Task: estimate the HSE06 on r2SCAN geometries result for an O atom (neighbours Ga at 1.86 Å (which has 4 O), Ga at 1.87 Å (3 O), Ga at 1.94 Å (4 O); 3.0 Å from the defect) at an O vacancy with two H 3.0 Å away (charge +1; as H2; the missing O was bonded to 1 Ga and 2 Zn; the metals nearest to the vacant site are Ga at 1.8 Å, Zn at 2.6 Å, Zn at 2.8 Å, In at 3.1 Å and Ga at 3.7 Å) in InGaZnO₄ (amorphous, low density, 4.75 g/cm³) (remark: not checked against measurements; a learned potential made the glass; the structure isn't a minimum in HSE06; this form is never the stable one in HSE06).
Answer: isotropic ¹⁷O hyperfine coupling -44.7 MHz, principal ¹⁷O hyperfine value (smallest in size) -33.3 MHz, principal ¹⁷O hyperfine value (middle in size) -33.7 MHz and principal ¹⁷O hyperfine value (largest in size) -67.3 MHz